Simulation summary

r²SCAN with HSE06's opening predicts that a-SiO$_{2}$/largely crystalline HfO$_{2}$ with a dipole layer of mixed oxide, 75% Ag plus 25% Mo (remark: a learned potential made the glass) has a calculated VBM-to-CBM gap of the slab of 2.754 eV. r²SCAN with HSE06's opening predicts that a-SiO$_{2}$/predominantly crystalline HfO$_{2}$ with an oxide dipole layer of La (remark: a learned potential made the glass) has a calculated VBM-to-CBM gap of the slab of 4.994 eV. r²SCAN with HSE06's opening gives a-SiO$_{2}$/largely crystalline HfO$_{2}$ with a dipole layer of mixed oxide, 75% Na plus 25% Dy (remark: a learned potential made the glass; 4f levels left out) a calculated VBM-to-CBM gap of the slab of 4.610 eV. r²SCAN with HSE06's opening gives a-SiO$_{2}$/largely crystalline HfO$_{2}$ with a dipole layer of mixed oxide, 75% Li plus 25% Th (remark: a learned potential made the glass) a calculated VBM-to-CBM gap of the slab of 5.052 eV. r²SCAN with HSE06's opening gives a-SiO$_{2}$/largely crystalline HfO$_{2}$ with a dipole layer of mixed oxide, 75% Ca plus 25% Sn (remark: a learned potential made the glass) a calculated VBM-to-CBM gap of the slab of 4.291 eV. r²SCAN with HSE06's opening predicts that a-SiO$_{2}$/largely crystalline HfO$_{2}$ with a mixed GaO_x–SnO_x layer (50% Ga, 50% Sn, dose 3.6×10¹⁴ cations/cm²) (remark: a learned potential made the glass; this method failed its lab check) has a calculated VBM-to-CBM gap of the slab of 4.222 eV. r²SCAN with HSE06's opening predicts that a-SiO$_{2}$/predominantly crystalline HfO$_{2}$ with an oxide dipole layer of Y (remark: a learned potential made the glass) has a calculated VBM-to-CBM gap of the slab of 5.071 eV. r²SCAN with HSE06's opening predicts that a-SiO$_{2}$/largely crystalline HfO$_{2}$ with a dipole layer of mixed oxide, 75% Tb plus 25% Pr (remark: a learned potential made the glass; 4f levels left out) has a calculated VBM-to-CBM gap of the slab of 4.979 eV. r²SCAN with HSE06's opening predicts that amorphous SiO2/largely crystalline HfO2 with an oxide layer of 50% Tb and 50% Zr (remark: a learned potential made the glass; 4f levels left out) has a calculated VBM-to-CBM gap of the slab of 5.087 eV. r²SCAN with HSE06's opening gives a-SiO$_{2}$/largely crystalline HfO$_{2}$ with a dipole layer of mixed oxide, 50% Ge plus 50% Mo (remark: a learned potential made the glass) a calculated VBM-to-CBM gap of the slab of 3.257 eV. r²SCAN with HSE06's opening predicts that a-SiO$_{2}$/largely crystalline HfO$_{2}$ with a dipole layer of mixed oxide, 50% Dy plus 50% V (remark: a learned potential made the glass; 4f levels left out) has a calculated VBM-to-CBM gap of the slab of 3.218 eV. r²SCAN with HSE06's opening predicts that a-SiO$_{2}$/largely crystalline HfO$_{2}$ with a dipole layer of mixed oxide, 50% Al plus 50% Ca (remark: a learned potential made the glass) has a calculated VBM-to-CBM gap of the slab of 4.971 eV. r²SCAN with HSE06's opening gives a-SiO$_{2}$/largely crystalline HfO$_{2}$ with a dipole layer of mixed oxide, 75% B plus 25% Pm (remark: a learned potential made the glass; 4f levels left out) a calculated VBM-to-CBM gap of the slab of 5.045 eV. r²SCAN with HSE06's opening gives a-SiO$_{2}$/predominantly crystalline HfO$_{2}$ with an oxide dipole layer of Ho (remark: a learned potential made the glass; 4f levels left out) a calculated VBM-to-CBM gap of the slab of 4.999 eV. r²SCAN with HSE06's opening predicts that a-SiO$_{2}$/largely crystalline HfO$_{2}$ with a dipole layer of mixed oxide, 75% Ba plus 25% Mg (remark: a learned potential made the glass) has a calculated VBM-to-CBM gap of the slab of 4.614 eV. r²SCAN with HSE06's opening predicts that a-SiO$_{2}$/largely crystalline HfO$_{2}$ with a dipole layer of mixed oxide, 75% Ca plus 25% Na (remark: a learned potential made the glass) has a calculated VBM-to-CBM gap of the slab of 4.722 eV. r²SCAN with HSE06's opening predicts that a-SiO$_{2}$/largely crystalline HfO$_{2}$ with a dipole layer of mixed oxide, 50% Ca plus 50% V (remark: a learned potential made the glass) has a calculated VBM-to-CBM gap of the slab of 3.163 eV. r²SCAN with HSE06's opening gives amorphous SiO2/largely crystalline HfO2 with an oxide layer of 50% Ca and 50% Ga (remark: a learned potential made the glass) a calculated VBM-to-CBM gap of the slab of 4.851 eV. r²SCAN with HSE06's opening gives a-SiO$_{2}$/largely crystalline HfO$_{2}$ with a dipole layer of mixed oxide, 75% Sr plus 25% Ga (remark: a learned potential made the glass) a calculated VBM-to-CBM gap of the slab of 4.783 eV. r²SCAN with HSE06's opening predicts that a-SiO$_{2}$/largely crystalline HfO$_{2}$ with a dipole layer of mixed oxide, 75% Sc plus 25% Ti (remark: a learned potential made the glass) has a calculated VBM-to-CBM gap of the slab of 4.639 eV. r²SCAN with HSE06's opening gives a-SiO$_{2}$/largely crystalline HfO$_{2}$ with a dipole layer of mixed oxide, 75% Ta plus 25% Ba (remark: a learned potential made the glass) a calculated VBM-to-CBM gap of the slab of 4.657 eV. r²SCAN with HSE06's opening gives a-SiO$_{2}$/predominantly crystalline HfO$_{2}$ with an oxide dipole layer of Lu (remark: a learned potential made the glass) a calculated VBM-to-CBM gap of the slab of 4.986 eV. r²SCAN with HSE06's opening predicts that a-SiO$_{2}$/largely crystalline HfO$_{2}$ with a dipole layer of mixed oxide, 75% Pm plus 25% Lu (remark: a learned potential made the glass; 4f levels left out) has a calculated VBM-to-CBM gap of the slab of 4.994 eV. r²SCAN with HSE06's opening gives a-SiO$_{2}$/largely crystalline HfO$_{2}$ with a dipole layer of mixed oxide, 75% Mo plus 25% Te (remark: a learned potential made the glass) a calculated VBM-to-CBM gap of the slab of 3.068 eV. r²SCAN with HSE06's opening gives a-SiO$_{2}$/largely crystalline HfO$_{2}$ with a dipole layer of mixed oxide, 75% Dy plus 25% Ca (remark: a learned potential made the glass; 4f levels left out) a calculated VBM-to-CBM gap of the slab of 4.920 eV. r²SCAN with HSE06's opening gives a-SiO$_{2}$/largely crystalline HfO$_{2}$ with a dipole layer of mixed oxide, 50% Ga plus 50% Ti (remark: a learned potential made the glass) a calculated VBM-to-CBM gap of the slab of 4.465 eV. r²SCAN with HSE06's opening gives a-SiO$_{2}$/largely crystalline HfO$_{2}$ with a dipole layer of mixed oxide, 50% La plus 50% Y (remark: a learned potential made the glass) a calculated VBM-to-CBM gap of the slab of 4.976 eV. r²SCAN with HSE06's opening predicts that a-SiO$_{2}$/largely crystalline HfO$_{2}$ with a dipole layer of mixed oxide, 75% Sr plus 25% Ca (remark: a learned potential made the glass) has a calculated VBM-to-CBM gap of the slab of 4.699 eV. r²SCAN with HSE06's opening predicts that a-SiO$_{2}$/largely crystalline HfO$_{2}$ with a dipole layer of mixed oxide, 50% Al plus 50% Sn (remark: a learned potential made the glass) has a calculated VBM-to-CBM gap of the slab of 3.800 eV. r²SCAN with HSE06's opening gives amorphous SiO2/largely crystalline HfO2 with an oxide layer of 75% Sc and 25% Be (remark: a learned potential made the glass) a calculated VBM-to-CBM gap of the slab of 5.123 eV. r²SCAN with HSE06's opening predicts that a-SiO$_{2}$/largely crystalline HfO$_{2}$ with a dipole layer of mixed oxide, 75% Ba plus 25% Tb (remark: a learned potential made the glass; 4f levels left out) has a calculated VBM-to-CBM gap of the slab of 4.718 eV. r²SCAN with HSE06's opening gives a-SiO$_{2}$/largely crystalline HfO$_{2}$ with a dipole layer of mixed oxide, 75% Zr plus 25% Na (remark: a learned potential made the glass) a calculated VBM-to-CBM gap of the slab of 4.934 eV.